HSE06 predicts that CuAlSnS4 [I-4] has a lowest optical phonon at the zone centre (negative if imaginary) of 87.76 cm⁻¹.

PET-OMat-S (machine-learned potential) gives MgAg2SiS4 [P-42m] a lowest optical phonon at the zone centre (negative if imaginary) of 37.53 cm⁻¹.

PBEsol gives stannite-type copper zinc germanium sulfide ([001] axis strained by +2.4%, remaining dimensions unchanged) a lowest optical phonon at the zone centre (negative if imaginary) of 82.74 cm⁻¹.

PBEsol predicts that CdScSe2 [P4/mmm] has a lowest optical phonon at the zone centre (negative if imaginary) of 41.50 cm⁻¹.